formula  symmetry  system  functional  remark  result  experiment
Ti5VAu2  P-4m2  -  r²SCAN  -  a-axis length 5.044 Å; lattice parameter c 5.030 Å  -
hexagonal LaPtAs (lanthanum platinum arsenide)  P63/mmc  neutral La-site vacancy (V_La), 24-atom cell, from the pure elements  HSE06  doubtful: it includes the strain energy of another functional's geometry  formation enthalpy 5.35 eV  -
V2SnO6  P-31m  (11-20) surface, 7.3 Å film  r²SCAN  -  nearest-neighbor distance averaged over all atoms 1.810 Å; film thickness (nucleus to nucleus) 6.690 Å; smallest interatomic separation 1.656 Å  -
triclinic Cu3Nb2O8 (copper niobium oxide)  P-1  (001)-oriented surface, 5.8 Å film  MACE-MPA-0 (machine-learned potential)  not the ground state  surface energy per unit area 0.41 J m⁻²  -
tetragonal MgAl2Se4 (magnesium aluminum selenide)  I-4  neutral Se self-interstitial (Se_i), 56-atom cell, from the pure elements  HSE06  doubtful: it includes the strain energy of another functional's geometry  formation enthalpy 1.74 eV  -
Ru2O5  C2/m  neutral Ru vacancy, 28-atom cell, O-rich  r²SCAN+D3(BJ)-ATM  -  formation enthalpy 1.84 eV  -
monoclinic WSnS2Te2  Cm  2D sheet, 2 layers  r²SCAN  -  density of states within about 0.2 eV of the Fermi energy 0.359 states/eV per atom  -
tetragonal Nb-Ir-Pt compound Nb3IrPt2  P4/mmm  (101)-oriented surface, 10.9 Å film  r²SCAN  -  theoretical electronic band gap 0.00 eV  -
rhombohedral CoSnF6 (cobalt tin fluoride)  R-3  (10-10)-oriented surface, 6.0 Å film  PBEsol+DMFT  -  maximum PM-phase persistent d-shell moment 2.937 μ_B; highest instantaneous on-site magnetic moment of the d electrons 2.948 μ_B  -
orthorhombic SiO2  Ibam  -  GW (G₀W₀@r²SCAN)  -  theoretical width of the largest electronic gap close to E_F 8.764 eV; theoretical gap between the highest occupied and lowest unoccupied levels 8.764 eV  SiO2 (phase not stated): band gap 9.0 eV (indirect)
InAl3As3Sb  P3m1  neutral As-on-In antisite, 32-atom cell  HSE03  -  theoretical width of the largest electronic gap close to E_F 0.558 eV; theoretical gap between the highest occupied and lowest unoccupied levels 0.558 eV  -
monoclinic Co-Cu-Al compound CoCu2Al4  Cm  -  LDA  doubtful: it includes the strain energy of another functional's geometry  enthalpy of formation -0.23 eV/atom  -